Simulation summary

## monoclinic arsenic triselenide, Mnᵢ defect
r²SCAN+rVV10 with HSE06 band edges results
remark: a lower state may be missing
zero phonon line (hole capture at charge 0): 1.22 eV
relaxation energy (hole capture at charge 0): 1.03 eV